DFT results

Q: What does PBEsol give for CGdIr3 (Pm-3m, cubic)?
A: The volumetric mass density is 16.95 g/cm3, the avg. NN distance rNN is 2.264 Å, the unit-cell parameter a is 4.181 Å and the average distance between Ir and its 2 nearest neighbours is 2.090 Å.

Q: What does PBEsol+DMFT give for Cu3FeSe4 (P-43m, cubic)?
A: The largest persistent d-electron local moment in the paramagnet is 2.355 μ_B and the maximum instantaneous local moment of a d shell is 2.701 μ_B.

Task: estimate the AM05 result for AuCu2S2 (I4/mmm, tetragonal) (remark: doubtful: it includes the strain energy of another functional's geometry).
Answer: formation energy per atom 0.0 eV atom⁻¹

Task: estimate the HSE06+D3(BJ) result for S4Se3Sn4Te (P3m1, trigonal) (remark: doubtful: it includes the strain energy of another functional's geometry).
Answer: formation energy per atom -0.4 eV atom⁻¹

Task: estimate the r²SCAN result for Li2RuIrNi2Ga2 (P-4m2) (2 + 2 superlattice).
Answer: volumetric mass density 9.665 g/cm3, avg. NN distance rNN 2.499 Å, unit-cell parameter a 4.090 Å, lattice parameter c 11.59 Å, average distance between Ir and its 8 nearest neighbours 2.508 Å and average distance between Ru and its 8 nearest neighbours 2.503 Å

Task: estimate the LDA result for a sheet of CaTlSCl (remark: doubtful).
Answer: electron affinity 4.4 eV

Q: What does v2-sregTM give for BFeMn (P4/mbm, tetragonal) (superlattice with 1/1 periodicity)?
A: The total magnetic moment per atom is 0.7 μ_B/atom.

Q: What does PBEsol give for orthorhombic B2Ru?
A: The electronic DOS in a window of about ±0.4 eV centered on the Fermi energy is 0.255 states/eV per atom.

Q: What does BLYP give for Al6BiSbTe4 (P4/mmm, tetragonal) (superlattice with 1/1 periodicity) (remark: doubtful: it includes the strain energy of another functional's geometry)?
A: The formation energy per atom is -0.1 eV atom⁻¹.

Q: What does r²SCAN give for Ni2SbSn (Amm2, orthorhombic)?
A: The average volume per atom is 16 Å3/atom.

Q: What does PBEsol+D3(BJ) give for Ag2AuIn (P3m1, trigonal)?
A: The electronic DOS in a window of about ±0.4 eV centered on the Fermi energy is 0.258 states/eV per atom.

Task: estimate the MS-PBEl result for SiTi3 (Pmmn, orthorhombic).
Answer: calculated band gap 0.0 eV

Task: estimate the LAK result for PtV (P4/mmm, tetragonal).
Answer: electronic DOS in a window of about ±0.4 eV centered on the Fermi energy 0.734 states/eV per atom

Q: What does TM give for Ag3Pt (Pm-3m, cubic)?
A: The calculated band gap is 0.0 eV.

Q: What does r²SCAN give for N3TaZn2 (Cmc2_1, orthorhombic)?
A: The hole effective mass mh* harmonically averaged over directions is 1.446 m₀.

Task: estimate the r2SCAN+D3(BJ) result for BiBr2O2Sm (P4mm, tetragonal) (superlattice with 1/1 periodicity).
Answer: average volume per atom 20 Å3/atom

Q: What does r²SCAN give for In2GaAlSb2As2 (Cm) (2 + 2 superlattice)?
A: The formation energy per atom is -0.3 eV atom⁻¹.

Task: estimate the HSE06 result for AgCuAlGaSe2Te2 (P2) (2 + 2 superlattice).
Answer: volumetric mass density 5.367 g/cm3, avg. NN distance rNN 2.515 Å, unit-cell parameter a 5.980 Å, lattice parameter b 11.58 Å, lattice parameter c 6.087 Å and cell angle beta (conventional cell) 90.40 deg

Task: estimate the MACE-MPA-0 (machine-learned potential) result for AgPd2Zn (P4/mmm, tetragonal).
Answer: average volume per atom 16 Å3/atom

Q: What does LDA give for B4CrMn (P6/mmm, hexagonal) (superlattice with 2/2 periodicity)?
A: The electronic DOS in a window of about ±0.4 eV centered on the Fermi energy is 0.575 states/eV per atom, the spin polarization near the Fermi level is -14.72 % and the maximum local spin moment is 1.677 μ_B.

Task: estimate the PBEsol result for Al5Co3GeRu3 (Cmmm, orthorhombic) (superlattice with 2/2 periodicity).
Answer: formation energy per atom -0.6 eV atom⁻¹

Q: What does WC give for GeSiTa2V2 (P4mm, tetragonal)?
A: The electronic DOS in a window of about ±0.4 eV centered on the Fermi energy is 0.574 states/eV per atom.

Task: estimate the r2SCAN+D3(BJ) result for HfTe4V (P-3m1, trigonal) (superlattice with 2/2 periodicity).
Answer: total magnetic moment per atom 0.2 μ_B/atom

Task: estimate the OFR2 result for Co2Mn (Fd-3m, cubic).
Answer: electronic DOS in a window of about ±0.4 eV centered on the Fermi energy 0.878 states/eV per atom, spin polarization near the Fermi level -60.27 % and maximum local spin moment 3.644 μ_B

Task: estimate the PET-OMat-S (machine-learned potential) result for FeGe3Mn2 (Cmmm, orthorhombic).
Answer: average volume per atom 15 Å3/atom

Task: estimate the HSE06 result for SSe2TeZn4 (I-4, tetragonal) (superlattice with 1/1 periodicity).
Answer: calculated band gap 2.3 eV

Task: estimate the PBEsol+DMFT result for Co2Cu6NiPt (Pm, monoclinic).
Answer: largest persistent d-electron local moment in the paramagnet 1.076 μ_B, maximum instantaneous local moment of a d shell 1.686 μ_B and effective mass enhancement 2.674

Task: estimate the HSE06 result for As2CuLa2Ni (P-6m2, hexagonal).
Answer: electronic DOS in a window of about ±0.4 eV centered on the Fermi energy 0.509 states/eV per atom, modulus of rigidity (Hill average) 50.15 GPa, modulus of elasticity (Hill average) 127.9 GPa, elastic tensor component C11 183.1 GPa, elastic tensor component C12 74.13 GPa and elastic tensor component C13 52.19 GPa

Task: estimate the rev-vdW-DF2 result for Al2BrClSSe (Pm, monoclinic) (superlattice with 2/2 periodicity).
Answer: average volume per atom 25 Å3/atom

Q: What does rSCAN give for C2MoV (P3m1, trigonal) (superlattice with 2/2 periodicity)?
A: The electronic DOS in a window of about ±0.4 eV centered on the Fermi energy is 0.601 states/eV per atom.

Q: What does r²SCAN give for Cu2C2N2SeS (Pm) (1 + 1 superlattice)?
A: The formation energy per atom is 0.2 eV atom⁻¹.

Task: estimate the r²SCAN result for ordered Rb0.5K0.5O (Aem2, orthorhombic) (superlattice with 1/1 periodicity).
Answer: median of the energy distribution of optical transitions 10.12 eV